Computed values

Task: estimate the r²SCAN result for Au2Ge5Te6Se2 (P-3m1).
Answer: magnetic moment per atom 0.00 Bohr magnetons per atom